- Rb2Pb2O3 (R-3m): DD-r²SCANH with spin-orbit coupling difference between the lowest direct and fundamental band gaps (E_dir − Eg) in DD-r2SCANH 0.00 eV
- NaLi2AsO4 (No. 31): DD-r²SCANH with spin-orbit coupling difference between the lowest direct and fundamental band gaps (E_dir − Eg) in DD-r2SCANH 0.15 eV